Calculated properties

We ran r2SCAN + SOC on Ti4Co2Ni3 (C2/m) and found that its orbital moments (spins along [−0.59 0 1], Co) is 0.049 μB and its orbital moments (spins along [1 0 0.69], Co) is 0.048 μB.
When Sc₂Ti₂BiSb (I4mm, no. 107) is calculated with r2SCAN + SOC, the orbital moments (spins along [110], Ti) is -0.023 μB.
When Co₅NiPt₄ (Pmmm, no. 47) is calculated with r2SCAN + SOC, the orbital moments (spins along b, Ni) is 0.044 μB.
We ran r2SCAN + SOC on FeGeSbO₆ (P3̄1c, no. 163) and found that its orbital moments (spins along c, Fe) is 0.014 μB and its orbital moments (spins along [1 −1 0], Fe) is 0.017 μB.
We ran r2SCAN + SOC on HfMn₆Ge₆ (P6/mmm, no. 191) and found that its orbital moments (spins along c, Mn) is 0.026 μB and its orbital moments (spins along a, Mn) is 0.022 μB.
When TlFeBr₄ (Pnna, no. 52) is calculated with r2SCAN + SOC, the orbital moments (spins along c, Fe) is 0.067 μB and the orbital moments (spins along b, Fe) is 0.066 μB.
We ran r2SCAN + SOC on RaCr2(P2O7)2 (P-1) and found that its orbital moments (spins along [0.90 1 −0.02], Cr) is -0.027 μB and its orbital moments (spins along [−0.91 1 0.51], Cr) is -0.026 μB.
We ran r2SCAN + SOC on Sc2Co3Ru (R-3m) and found that its orbital moments (spins along c, Sc) is -0.016 μB, its orbital moments (spins along c, Ru) is 0.040 μB, its orbital moments (spins along a, Sc) is -0.012 μB and its orbital moments (spins along a, Ru) is 0.039 μB.